DFT results

Crystal & Case & Theory & Remark & Result \\
\hline
WCl6 adsorbed on amorphous Al2O3 with 7.2 OH per nm² & coverage 0.90 per nm², intact & r²SCAN+rVV10 & not checked against measurements; one small patch, and a learned potential made the glass; the surface is metastable, as it has a lower form; a bond of the surface opens & energy of adsorption, negative when adsorption is favorable -0.85 eV \\
SiMe3(NMe2) adsorbed on Si0.5Ge0.5(100)-(2×1), with one Cl on each dimer atom & coverage 0.82 per nm², intact & ωB97M-V//r²SCAN+rVV10 & not checked against measurements; one random arrangement of the alloy & energy of adsorption, negative when adsorption is favorable -0.51 eV \\
RuCp2 adsorbed on fluorinated monoclinic ZrO2(-111), with 18.0 F per nm² & not dissociated, surface concentration 0.75E14 cm-2 & HSE06-D3//r²SCAN+rVV10 & not checked against measurements; the surface is metastable, as it has a lower form; a bond of the surface opens & energy of adsorption, negative when adsorption is favorable -0.91 eV \\
MoO$_{2}$Br$_{2}$/Mo(111) & - & rev-vdW-DF2 & this method missed its lab check & E$_{ad}$ (negative = bound) -6.46 eV; formation energy (reference phases: Mo(s), HBr(g), H$_{2}$O(g), H$_{2}$(g)) -7.09 eV \\
benzene adsorbed on amorphous SiO2 with 4.1 Si-CH3 per nm² & not dissociated, surface concentration 0.69E14 cm-2 & rev-vdW-DF2//r²SCAN+rVV10 & not checked against measurements; one small patch, and a learned potential made the glass & energy of adsorption, negative when adsorption is favorable -0.54 eV \\
SiF$_{2}$ adsorbed on Ir(111)-(2×2)-O with 0.25 ML O in fcc hollows & not dissociated, surface concentration 0.98E14 cm-2 & rev-vdW-DF2 & not checked against measurements; a bond of the surface opens & energy of adsorption, negative when adsorption is favorable -3.39 eV \\
cyclo[CH(SiI$_{3}$)CHCHCHCH] adsorbate on C54-structured TiSi$_{2}$(111) with Si termination & - & RPBE//rev-vdW-DF2 & the same calculation in rev-vdW-DF2 missed its lab check & E$_{ad}$ (negative = bound) 0.48 eV; ΔE$_{f}$ [HI(g)/SiH$_{4}$(g)/CH$_{4}$(g)/H$_{2}$(g) reference] 5.36 eV \\
MeOH adsorbed on Si(111), with one Cl on each top Si atom & not dissociated, surface concentration 0.87E14 cm-2 & r²SCAN+rVV10 & not checked against measurements & energy of adsorption, negative when adsorption is favorable -0.22 eV \\
SiCl2 adsorbed on Si-terminated NiSi2(111) & - & RPBE//rev-vdW-DF2 & the same calculation in rev-vdW-DF2 missed its lab check & E$_{ad}$ (negative = bound) -1.18 eV; ΔE$_{form}$ with HCl, SiH$_{4}$ and H$_{2}$ gases as the energy reference -1.27 eV \\
AlMe2Cl adsorbed on a free monolayer of h-BN & coverage 0.74 per nm², intact & RPA@PBEsol//r²SCAN+rVV10 & not checked against measurements; counts from the monomer, though the vapour can be largely dimers & energy of adsorption, negative when adsorption is favorable -0.43 eV \\
adsorbed CH$_{3}$CH$_{2}$CH$_{3}$ on N/Ti-terminated TiN(100) & - & optB88-vdW//rev-vdW-DF2 & the same calculation in rev-vdW-DF2 missed its lab check & E$_{ad}$ (negative = bound) -0.45 eV; formation energy referenced to gas-phase CH$_{4}$ and H$_{2}$ 0.88 eV \\
MoF$_{6}$ on monoclinic HfO$_{2}$(001) after fluorination to 7.6 bridging F per square nanometre & not dissociated, surface concentration 0.95E14 cm-2 & RPBE-D3//r²SCAN+rVV10 & not checked against measurements; partly dissociated, with a bond stretched by over 18%; one of several forms of this termination; the surface is metastable, as it has a lower form; at best metastable, as a reacted form is lower in r2SCAN+rVV10 & energy of adsorption, negative when adsorption is favorable -0.46 eV \\
iPrOH adsorbed on bare MgO(100) & not dissociated, surface concentration 0.71E14 cm-2 & rev-vdW-DF2//r²SCAN+rVV10 & - & energy of adsorption, negative when adsorption is favorable -0.70 eV \\
adsorbed NH$_{3}$ on a bare β-Si$_{3}$N$_{4}$ (0001) surface & not dissociated, surface concentration 0.67E14 cm-2 & r²SCAN+rVV10 & not checked against measurements; the surface is metastable, as it has a lower form & energy of adsorption, negative when adsorption is favorable -2.92 eV \\
adsorbed SiCl$_{3}$I on Si-terminated Mo$_{3}$Si(110) & - & optB88-vdW//rev-vdW-DF2 & the same calculation in rev-vdW-DF2 missed its lab check; an adsorbed state has a lower form, perhaps behind a barrier & E$_{ad}$ (negative = bound) -0.79 eV; ΔE$_{f}$ [HCl(g)/SiH$_{4}$(g)/HI(g)/H$_{2}$(g) reference] -3.88 eV \\
TMA/InP(110) (clean surface) & not dissociated, surface concentration 0.68E14 cm-2 & r²SCAN+rVV10 & this method missed its lab check; counts from the monomer, though the vapour can be largely dimers & energy of adsorption, negative when adsorption is favorable -1.45 eV \\
Zn(C2H5)2/W(110) (clean surface) & not dissociated, surface concentration 0.88E14 cm-2 & r²SCAN+rVV10 & this method missed its lab check; at best metastable, as a reacted form is lower in r2SCAN+rVV10 & energy of adsorption, negative when adsorption is favorable -2.23 eV \\
SiI$_{4}$ on the Ru(0001) surface covered by one monolayer of H occupying fcc threefold hollows & not dissociated, surface concentration 0.99E14 cm-2 & vdW-DF2 & not checked against measurements; at best metastable, as a reacted form is lower in r2SCAN+rVV10 & energy of adsorption, negative when adsorption is favorable -0.54 eV \\
H$_{2}$O$_{2}$ adsorbed on monolayer WSe$_{2}$ (freestanding) & not dissociated, surface concentration 0.66E14 cm-2 & RPBE-D3//r²SCAN+rVV10 & not checked against measurements & energy of adsorption, negative when adsorption is favorable -0.22 eV \\
NH3 adsorbed on Cu(100), with half a layer of Cl in fourfold hollows (c(2×2)) & not dissociated, surface concentration 0.99E14 cm-2 & rev-vdW-DF2 & not checked against measurements & energy of adsorption, negative when adsorption is favorable -0.15 eV \\
WF$_{6}$ adsorbate on a hydroxylated In$_{2}$O$_{3}$(111) surface (bixbyite structure) with a bridging OH coverage of 3.4 per nm² & not dissociated, surface concentration 0.56E14 cm-2 & rev-vdW-DF2//r²SCAN+rVV10 & not checked against measurements; at best metastable, as a reacted form is lower in r2SCAN+rVV10; a bond of the surface opens & energy of adsorption, negative when adsorption is favorable -1.42 eV \\
surface-bound MoOBr$_{2}$ on (10$\bar{1}$1)-oriented hexagonal MoSi$_{2}$ with silicon termination & - & RPBE//rev-vdW-DF2 & the same calculation in rev-vdW-DF2 missed its lab check & E$_{ad}$ (negative = bound) -2.75 eV; formation energy (reference phases: Mo(s), HBr(g), H$_{2}$O(g), H$_{2}$(g)) -2.34 eV \\
H2 adsorbed on Ni(111) & - & optB88-vdW//rev-vdW-DF2 & the same calculation in rev-vdW-DF2 missed its lab check & E$_{ad}$ (negative = bound) -0.20 eV \\
H2 adsorbed on Si-terminated CoSi2(111) & - & RPBE//rev-vdW-DF2 & the same calculation in rev-vdW-DF2 missed its lab check & E$_{ad}$ (negative = bound) 0.01 eV \\
AlH(N(CH3)2)2 adsorbed on Al-terminated RuAl(100) & - & rev-vdW-DF2 & this method missed its lab check & E$_{ad}$ (negative = bound) -3.33 eV; formation energy (reference phases: Al(s), CH$_{4}$(g), NH$_{3}$(g), H$_{2}$(g)) 0.32 eV \\
Ni(acac)2 adsorbed on Al/Ni-terminated NiAl(110) precovered with 7.3 CH3 per nm² & 1.64 nm² cell, acac: acetylacetonate & r²SCAN+rVV10//rev-vdW-DF2 & the same calculation in rev-vdW-DF2 missed its lab check on clean surfaces & E$_{ad}$ (negative = bound) -1.12 eV \\
HCl adsorbed on Ge(111), with one Cl on each top Ge atom & coverage 0.80 per nm², intact & ωB97M-V//r²SCAN+rVV10 & not checked against measurements & energy of adsorption, negative when adsorption is favorable -0.15 eV \\
iPr-dad adsorbed on Al/Co-terminated CoAl(110) & iPr-dad: 1,4-diisopropyl-1,4-diazabutadiene & optB88-vdW//rev-vdW-DF2 & the same calculation in rev-vdW-DF2 missed its lab check & E$_{ad}$ (negative = bound) -3.19 eV; ΔE$_{form}$ with CH$_{4}$, NH$_{3}$ and H$_{2}$ gases as the energy reference 5.00 eV \\
EtI adsorbed on bare α-MoO3(010) & not dissociated, surface concentration 0.77E14 cm-2 & rev-vdW-DF2//r²SCAN+rVV10 & not checked against measurements & energy of adsorption, negative when adsorption is favorable -0.30 eV \\
surface-bound HCl on PtSi (011) in the b < a < c axis setting, Si-terminated & - & optB88-vdW//rev-vdW-DF2 & the same calculation in rev-vdW-DF2 missed its lab check & E$_{ad}$ (negative = bound) -0.28 eV \\
dimethylaluminium chloride adsorbed on adsorbate-free Al(111) & not dissociated, surface concentration 0.91E14 cm-2 & vdW-DF2 & the same calculation in r2SCAN+rVV10 missed its lab check; counts from the monomer, though the vapour can be largely dimers & energy of adsorption, negative when adsorption is favorable -0.60 eV \\
surface-bound NH$_{3}$ on IrSi (011) in the b < a < c axis setting, Si-terminated & - & optB88-vdW//rev-vdW-DF2 & the same calculation in rev-vdW-DF2 missed its lab check & E$_{ad}$ (negative = bound) -1.20 eV \\